Relaxed structures from a DFT study of S on C's site at the Si core of the 90° Shockley partial in SiC (F-43m)

They can include metastable forms and reference structures, such as a clean host or a free molecule. Learned potentials proposed many of the starting structures, and made any amorphous part.

The defect in the dipole's cell (C287SSi288), relaxed in r2SCAN:
576
Lattice="15.0888 -15.1411 0.0158 16.9147 15.1411 -0.0209 0 0 12.3218" pbc="T T T"
Si 17.449 -12.275 0.014
C 12.051 -10.415 0.011
Si 13.832 -9.775 0.01
C 8.444 -7.895 0.024
C 13.821 -7.883 0.006
Si 15.604 -7.25 0.006
C 15.643 -5.362 0.005
C 20.924 -5.381 0.006
Si 22.696 -4.785 0.023
Si 6.596 -4.707 0.021
Si 12.097 -4.719 0.003
Si 17.43 -4.73 0.003
C 22.75 -2.901 0.024
C 27.839 -2.919 0.009
C 6.517 -2.803 0.027
C 12.217 -2.824 0.01
C 17.541 -2.844 0.002
Si 2.828 -2.192 0.038
Si 14.055 -2.193 0.006
C 2.601 -0.305 0.036
C 14.308 -0.311 0.006
Si 0.794 0.328 0.008
Si 6.055 0.391 0.038
C 16.286 2.214 -0.001
C 27.265 2.155 0.007
Si 18.085 2.841 -0.004
Si 29.037 2.83 -0.005
Si 12.834 2.9 -0.001
C 18.157 4.734 0.002
C 23.551 4.674 0.032
C 12.868 4.765 0.005
Si 25.35 5.316 0.01
Si 14.633 5.376 0.003
Si 19.953 5.35 0.006
C 9.338 7.243 -0.003
C 14.635 7.254 0.007
C 19.965 7.252 0.003
Si 11.103 7.852 0.02
Si 16.399 7.884 0.001
Si 21.751 7.871 0.011
C 11.078 9.714 0.048
C 16.356 9.773 -0.003
C 21.728 9.786 -0.002
Si 12.823 10.353 0.007
Si 18.117 10.4 -0.003
C 18.006 12.294 -0.008
Si 14.461 12.906 -0.016
Si 10.93 0.501 0.136
Si 23.542 2.75 0.066
Si 24.518 -2.325 0.171
C 25.054 -0.502 0.606
Si 8.825 0.508 1.162
C 26.587 -0.496 1.318
C 9.409 -2.731 1.445
C 13.048 -12.935 1.548
C 14.735 -10.404 1.549
C 20.028 -10.362 1.53
Si 16.501 -9.765 1.548
C 11.128 -7.887 1.547
C 16.488 -7.882 1.545
C 21.774 -7.88 1.537
Si 12.928 -7.252 1.547
Si 18.258 -7.246 1.543
C 12.966 -5.352 1.548
C 18.29 -5.368 1.543
C 7.548 -5.299 1.547
Si 20.064 -4.75 1.545
Si 9.367 -4.662 1.505
Si 14.773 -4.727 1.547
C 20.15 -2.869 1.54
C 14.888 -2.837 1.55
Si 16.703 -2.201 1.54
Si 11.351 -2.147 1.528
C 22.173 -0.383 1.491
C 16.945 -0.316 1.527
Si 18.766 0.312 1.498
Si 30.163 0.313 1.513
C 3.258 2.234 1.533
C 13.654 2.222 1.541
C 18.966 2.2 1.529
C 8.453 2.319 1.463
Si 20.796 2.802 1.535
Si 4.979 2.915 1.519
Si 10.208 2.95 1.524
Si 15.434 2.85 1.54
C 15.498 4.738 1.543
C 20.848 4.708 1.544
C 26.244 4.661 1.542
C 10.221 4.796 1.538
Si 6.696 5.407 1.507
Si 11.993 5.381 1.545
Si 17.278 5.366 1.542
C 17.29 7.259 1.542
Si 13.746 7.871 1.548
Si 19.069 7.887 1.541
C 19.037 9.787 1.537
Si 15.456 10.393 1.538
Si 20.812 10.426 1.541
C 15.359 12.279 1.527
Si 17.089 12.931 1.53
C 16.878 14.822 1.521
Si 14.807 -12.291 1.552
Si 11.128 -9.804 1.554
Si 23.544 -7.291 1.551
Si 7.542 -7.24 1.564
C 23.539 -5.445 1.559
Si 25.288 -4.839 1.626
C 3.815 -2.811 1.559
Si 21.922 -2.271 1.554
Si 26.959 -2.331 1.556
Si 5.6 -2.138 1.598
C 5.333 -0.251 1.619
C 11.765 -0.295 1.589
Si 13.515 0.332 1.559
Si 3.47 0.352 1.567
Si 26.265 2.724 1.554
Si 22.654 5.323 1.567
C 11.987 7.243 1.557
C 22.666 7.249 1.55
C 13.709 9.748 1.55
C 25.259 -2.997 1.716
C 24.384 2.104 1.658
Si 23.918 0.23 1.871
C 9.097 -0.272 2.892
Si 8.61 -2.098 3.019
C 29.271 -0.337 3.012
Si 21.341 0.268 3.02
Si 27.395 0.263 2.964
Si 7.582 2.953 3.012
C 7.58 4.804 3.041
C 15.711 -12.924 3.089
Si 17.459 -12.279 3.093
C 12.049 -10.423 3.089
C 17.392 -10.399 3.087
Si 13.83 -9.779 3.088
Si 19.145 -9.753 3.08
C 8.443 -7.887 3.096
C 13.82 -7.886 3.085
C 19.129 -7.885 3.082
Si 15.605 -7.252 3.084
Si 20.892 -7.27 3.08
Si 10.235 -7.234 3.084
C 15.645 -5.366 3.083
C 20.901 -5.415 3.085
C 10.254 -5.3 3.07
Si 22.666 -4.844 3.092
Si 6.648 -4.652 3.094
Si 12.083 -4.702 3.085
Si 17.431 -4.732 3.083
C 22.674 -3.02 3.09
C 27.841 -2.905 3.104
C 12.169 -2.806 3.094
C 17.54 -2.847 3.079
C 6.645 -2.672 3.094
Si 2.851 -2.197 3.09
Si 14.034 -2.19 3.09
Si 19.327 -2.221 3.077
C 2.616 -0.305 3.087
C 14.307 -0.309 3.11
C 19.55 -0.334 3.057
Si 0.812 0.327 3.071
Si 16.114 0.324 3.085
Si 10.878 0.353 3.09
C 11.02 2.241 3.059
C 16.292 2.213 3.078
C 21.661 2.156 3.097
C 27.241 2.16 3.066
C 5.823 2.358 3.068
Si 18.093 2.841 3.073
Si 29.027 2.82 3.061
Si 12.799 2.857 3.076
C 12.849 4.737 3.083
C 18.162 4.736 3.079
C 23.546 4.68 3.129
Si 25.352 5.324 3.087
Si 9.345 5.402 3.073
Si 14.623 5.363 3.082
Si 19.957 5.353 3.083
C 14.628 7.245 3.086
C 9.337 7.253 3.083
C 19.976 7.264 3.081
Si 11.106 7.847 3.103
Si 16.395 7.879 3.082
Si 21.772 7.9 3.085
C 11.087 9.698 3.13
C 16.356 9.769 3.078
C 21.759 9.828 3.076
Si 12.822 10.356 3.096
Si 18.118 10.404 3.075
C 18.015 12.296 3.066
Si 14.453 12.915 3.057
Si 6.014 0.512 3.217
Si 23.53 2.754 3.186
Si 24.353 -2.349 3.269
C 23.846 -0.517 3.731
Si 8.111 0.517 4.247
C 22.306 -0.503 4.405
C 26.731 -0.383 4.549
C 8.442 2.324 4.548
C 13.034 -12.938 4.623
Si 14.801 -12.296 4.627
C 14.731 -10.408 4.628
C 20.027 -10.358 4.63
Si 11.146 -9.782 4.628
Si 16.498 -9.768 4.627
C 11.138 -7.875 4.621
C 16.485 -7.885 4.625
C 21.775 -7.878 4.621
Si 23.545 -7.281 4.637
Si 7.542 -7.241 4.632
Si 12.933 -7.248 4.625
Si 18.255 -7.25 4.622
C 12.971 -5.352 4.619
C 18.285 -5.374 4.624
C 23.541 -5.428 4.645
C 7.548 -5.304 4.633
Si 20.057 -4.764 4.623
Si 9.364 -4.665 4.625
Si 14.777 -4.727 4.621
C 20.135 -2.892 4.621
C 3.798 -2.83 4.622
C 14.895 -2.841 4.619
C 9.402 -2.732 4.619
Si 21.904 -2.328 4.612
Si 26.953 -2.274 4.634
Si 16.705 -2.202 4.619
Si 5.564 -2.14 4.6
Si 11.31 -2.15 4.646
C 16.948 -0.318 4.62
Si 3.409 0.343 4.643
Si 13.454 0.343 4.643
Si 18.747 0.316 4.603
Si 30.142 0.31 4.57
C 3.252 2.234 4.622
C 13.644 2.225 4.619
C 18.954 2.206 4.617
Si 15.432 2.848 4.617
Si 20.777 2.817 4.621
Si 26.335 2.802 4.638
Si 4.976 2.921 4.617
Si 10.202 2.905 4.597
C 15.497 4.736 4.621
C 20.842 4.718 4.628
C 26.279 4.705 4.621
C 10.217 4.769 4.608
Si 6.698 5.406 4.592
Si 11.987 5.371 4.626
Si 17.278 5.363 4.619
C 11.986 7.236 4.639
C 17.289 7.256 4.621
C 22.664 7.256 4.63
Si 13.746 7.866 4.627
Si 19.067 7.881 4.621
C 13.712 9.74 4.629
C 19.033 9.78 4.614
Si 15.455 10.393 4.616
Si 20.807 10.417 4.609
C 15.358 12.284 4.602
Si 17.091 12.932 4.598
C 16.879 14.825 4.583
Si 25.297 -4.827 4.685
C 25.274 -2.977 4.741
C 5.157 -0.277 4.678
C 11.587 -0.267 4.69
C 24.556 2.137 4.74
Si 22.646 5.334 4.651
Si 24.985 0.256 4.954
C 7.821 -0.277 5.968
Si 21.512 0.257 6.049
C 10.273 -5.332 6.147
C 6.52 -2.804 6.148
C 12.219 -2.824 6.147
Si 2.832 -2.193 6.148
Si 8.328 -2.126 6.085
C 19.639 -0.339 6.102
C 29.356 -0.341 6.127
Si 16.107 0.326 6.15
Si 27.561 0.262 6.083
C 21.691 2.155 6.138
C 5.876 2.269 6.142
Si 7.595 2.945 6.099
C 7.579 4.795 6.127
Si 9.347 5.392 6.146
C 18.008 12.294 6.142
Si 14.462 12.906 6.144
C 15.703 -12.923 6.17
Si 17.449 -12.275 6.169
C 12.051 -10.415 6.171
C 17.391 -10.393 6.168
Si 13.832 -9.775 6.17
Si 19.144 -9.737 6.163
C 8.444 -7.895 6.17
C 13.821 -7.883 6.166
C 19.134 -7.867 6.164
Si 15.604 -7.251 6.166
Si 20.903 -7.251 6.161
Si 10.243 -7.245 6.161
C 15.643 -5.362 6.165
C 20.924 -5.38 6.167
Si 22.696 -4.785 6.184
Si 6.597 -4.708 6.162
Si 12.096 -4.719 6.159
Si 17.43 -4.73 6.163
C 22.75 -2.901 6.186
C 27.84 -2.918 6.17
C 17.541 -2.844 6.161
Si 14.056 -2.192 6.156
Si 19.337 -2.219 6.153
C 2.6 -0.305 6.188
C 14.309 -0.31 6.16
Si 0.794 0.327 6.162
Si 6.051 0.389 6.16
C 16.287 2.214 6.158
C 27.265 2.155 6.167
C 11.08 2.349 6.152
Si 23.542 2.75 6.226
Si 18.085 2.842 6.156
Si 29.038 2.83 6.155
Si 12.837 2.901 6.159
C 18.157 4.734 6.162
C 23.551 4.674 6.189
C 12.87 4.766 6.166
Si 25.35 5.316 6.163
Si 14.634 5.377 6.164
Si 19.953 5.35 6.166
C 9.339 7.244 6.158
C 14.635 7.255 6.167
C 19.965 7.251 6.164
Si 11.104 7.852 6.181
Si 16.399 7.885 6.161
Si 21.752 7.871 6.166
C 11.079 9.714 6.209
C 16.357 9.773 6.158
C 21.728 9.786 6.157
Si 12.823 10.354 6.167
Si 18.117 10.4 6.152
Si 24.519 -2.325 6.332
Si 10.938 0.503 6.29
C 25.054 -0.502 6.767
Si 8.841 0.524 7.304
Si 5.452 -2.074 7.516
C 26.588 -0.495 7.479
C 9.463 -2.738 7.581
C 8.458 2.324 7.623
C 13.048 -12.935 7.708
Si 14.806 -12.29 7.711
C 14.734 -10.404 7.71
C 20.029 -10.366 7.692
Si 11.127 -9.806 7.714
Si 16.5 -9.765 7.707
C 11.128 -7.888 7.706
C 16.487 -7.882 7.706
C 21.773 -7.881 7.699
Si 7.548 -7.277 7.714
Si 12.928 -7.253 7.705
Si 23.544 -7.292 7.711
Si 18.257 -7.246 7.705
C 12.967 -5.352 7.706
C 18.289 -5.367 7.704
C 23.539 -5.446 7.72
C 7.561 -5.329 7.689
Si 20.063 -4.75 7.706
Si 9.388 -4.674 7.664
Si 14.774 -4.726 7.706
C 20.149 -2.869 7.701
C 3.778 -2.823 7.703
C 14.888 -2.835 7.704
Si 21.921 -2.272 7.715
Si 26.959 -2.331 7.717
Si 16.704 -2.2 7.698
Si 11.411 -2.142 7.672
C 22.172 -0.383 7.651
C 11.783 -0.286 7.746
C 16.945 -0.316 7.686
Si 13.53 0.338 7.717
Si 18.766 0.311 7.658
Si 30.164 0.313 7.673
Si 3.447 0.365 7.717
C 3.253 2.239 7.693
C 13.66 2.227 7.701
C 18.965 2.199 7.689
Si 26.264 2.722 7.713
Si 20.794 2.799 7.696
Si 4.979 2.91 7.677
Si 15.439 2.853 7.701
Si 10.215 2.957 7.683
C 15.5 4.74 7.703
C 20.846 4.703 7.704
C 26.243 4.66 7.699
C 10.222 4.801 7.698
Si 22.651 5.312 7.725
Si 6.696 5.406 7.667
Si 11.995 5.385 7.705
Si 17.278 5.365 7.703
C 11.988 7.245 7.718
C 22.663 7.236 7.707
C 17.288 7.258 7.703
Si 13.747 7.873 7.709
Si 19.065 7.88 7.7
C 13.71 9.749 7.711
C 19.033 9.782 7.697
Si 15.457 10.393 7.699
Si 20.804 10.409 7.687
C 15.362 12.279 7.686
Si 17.093 12.932 7.684
C 16.88 14.823 7.679
Si 25.288 -4.839 7.787
C 5.302 -0.233 7.751
C 24.383 2.103 7.818
C 25.259 -2.997 7.877
Si 23.917 0.229 8.031
C 9.157 -0.205 9.054
Si 27.395 0.263 9.125
C 17.391 -10.396 9.248
Si 13.829 -9.779 9.249
Si 19.145 -9.754 9.241
C 13.819 -7.886 9.246
C 19.129 -7.886 9.243
Si 15.604 -7.251 9.245
Si 20.892 -7.27 9.241
Si 10.238 -7.244 9.245
C 15.644 -5.365 9.244
C 20.9 -5.415 9.246
C 10.261 -5.305 9.231
Si 12.095 -4.703 9.246
Si 17.43 -4.731 9.244
C 17.537 -2.846 9.241
Si 19.325 -2.221 9.238
Si 8.991 -2.003 9.174
C 2.616 -0.299 9.249
C 19.549 -0.335 9.218
C 29.273 -0.337 9.173
Si 0.807 0.329 9.232
Si 16.119 0.325 9.246
Si 21.34 0.267 9.181
C 16.293 2.213 9.239
C 27.24 2.16 9.227
C 5.823 2.342 9.228
C 11.038 2.264 9.221
Si 18.092 2.838 9.235
Si 29.026 2.819 9.222
Si 12.814 2.87 9.237
Si 7.583 2.95 9.171
C 12.855 4.745 9.244
C 18.158 4.731 9.24
C 7.578 4.801 9.202
Si 19.951 5.34 9.245
Si 25.354 5.314 9.248
Si 9.344 5.402 9.234
Si 14.627 5.367 9.243
C 14.63 7.248 9.247
C 19.965 7.247 9.242
C 9.336 7.253 9.244
Si 16.395 7.88 9.243
Si 21.758 7.856 9.246
C 16.357 9.77 9.239
C 21.73 9.791 9.237
Si 18.119 10.403 9.236
C 18.013 12.296 9.226
Si 14.456 12.916 9.218
C 15.709 -12.923 9.25
Si 17.454 -12.274 9.253
C 12.048 -10.423 9.25
C 8.447 -7.901 9.257
Si 6.64 -4.976 9.254
Si 22.665 -4.845 9.253
C 22.673 -3.02 9.251
C 27.843 -2.905 9.265
C 12.192 -2.806 9.256
S 6.685 -2.641 9.262
Si 2.836 -2.187 9.251
Si 14.05 -2.189 9.251
C 14.315 -0.307 9.271
Si 10.933 0.393 9.253
C 21.66 2.153 9.258
Si 23.529 2.75 9.348
C 23.545 4.674 9.291
Si 11.106 7.847 9.263
C 11.087 9.699 9.291
Si 12.822 10.356 9.256
Si 24.353 -2.349 9.43
Si 6.009 0.494 9.371
C 23.846 -0.518 9.891
Si 8.118 0.512 10.414
C 22.306 -0.503 10.566
C 26.732 -0.383 10.71
Si 30.143 0.31 10.733
C 8.44 2.319 10.707
C 16.882 14.826 10.747
C 13.033 -12.938 10.785
Si 14.8 -12.296 10.79
C 14.73 -10.408 10.79
C 20.028 -10.362 10.789
Si 11.145 -9.784 10.79
Si 16.497 -9.768 10.789
C 11.138 -7.876 10.785
C 16.484 -7.885 10.786
C 21.775 -7.879 10.781
Si 7.548 -7.277 10.804
Si 23.545 -7.282 10.799
Si 12.933 -7.248 10.788
Si 18.254 -7.25 10.783
C 12.971 -5.352 10.783
C 18.284 -5.374 10.785
C 23.541 -5.429 10.806
C 7.562 -5.332 10.814
Si 20.057 -4.764 10.784
Si 25.297 -4.827 10.846
Si 9.385 -4.676 10.786
Si 14.778 -4.726 10.784
C 20.135 -2.892 10.782
C 3.757 -2.841 10.802
C 14.895 -2.84 10.787
C 9.454 -2.73 10.799
Si 21.904 -2.328 10.773
Si 26.954 -2.274 10.794
Si 16.706 -2.201 10.783
Si 11.365 -2.143 10.824
C 16.948 -0.318 10.783
Si 13.467 0.348 10.809
Si 18.747 0.315 10.766
Si 3.388 0.359 10.813
C 3.247 2.24 10.783
C 13.649 2.228 10.782
C 18.953 2.204 10.779
Si 15.436 2.849 10.779
Si 20.775 2.814 10.782
Si 26.335 2.801 10.801
Si 4.976 2.916 10.78
Si 10.204 2.907 10.76
C 15.497 4.737 10.783
C 20.839 4.713 10.789
C 26.278 4.704 10.786
C 10.216 4.769 10.77
Si 22.644 5.323 10.816
Si 6.698 5.404 10.753
Si 11.988 5.372 10.787
Si 17.277 5.362 10.78
C 11.986 7.236 10.8
C 22.661 7.243 10.795
C 17.287 7.254 10.782
Si 13.747 7.866 10.789
Si 19.063 7.875 10.785
C 13.712 9.741 10.79
C 19.029 9.775 10.776
Si 15.456 10.393 10.778
Si 20.798 10.402 10.786
C 15.361 12.285 10.764
Si 17.094 12.933 10.765
C 25.274 -2.977 10.902
C 11.606 -0.259 10.854
C 5.14 -0.248 10.866
C 24.555 2.136 10.902
Si 5.407 -2.071 11.016
Si 24.984 0.255 11.115
C 7.82 -0.281 12.119
Si 21.512 0.257 12.211
Si 27.561 0.262 12.244
C 15.703 -12.923 12.333
C 17.391 -10.393 12.329
Si 19.144 -9.737 12.323
C 19.134 -7.867 12.323
Si 20.903 -7.251 12.322
Si 10.243 -7.245 12.326
C 10.273 -5.33 12.313
Si 19.337 -2.219 12.315
Si 8.328 -2.129 12.263
C 19.639 -0.339 12.264
C 29.356 -0.341 12.289
Si 16.107 0.326 12.314
C 21.691 2.155 12.3
C 5.876 2.27 12.308
C 11.076 2.346 12.313
Si 7.594 2.943 12.263
C 7.579 4.794 12.287
Si 9.346 5.391 12.309
